At the DFT-r2SCAN level, GaInZnSe4 (I-4) shows a band gap temperature coefficient near 300 K at fixed lattice (r2SCAN phonons) of -0.492 meV/K.
At the DFT-r2SCAN level, MgNH (P4/nmm) shows a band gap temperature coefficient near 300 K at fixed lattice (r2SCAN phonons) of -0.695 meV/K.
At the DFT-r2SCAN level, cubic BaSnO3 (Pm-3m) shows a band gap temperature coefficient near 300 K at fixed lattice (r2SCAN phonons) of -0.172 meV/K.
According to DFT-r2SCAN, ThH2Br2 (P-3m1) has a band gap temperature coefficient near 300 K at fixed lattice (r2SCAN phonons) of -0.860 meV/K.